Simulation summary

Task: estimate the r2SCAN molecular dynamics result for the recoil ejection of Cl from the surface of hydroxylated α-Al2O3(0001), with 15.3 bridging OH per nm², then modified (added HCl: 0.7 per nm²) (kick along the outward normal to the Cl atom, which has no covalent bonds to the surface and is outermost, 1.37 nm² cell at 0 K, one trajectory after a recoil of 6.084 eV).
Answer: force pulling the Cl back (at 10.3 fs) 1.41 eV/Å, force pulling the Cl back (at 19.3 fs) 1.26 eV/Å, force pulling the Cl back (at 28.3 fs) 1.07 eV/Å, force pulling the Cl back (at 38.8 fs) 0.85 eV/Å and force pulling the Cl back (at 50.8 fs) 0.67 eV/Å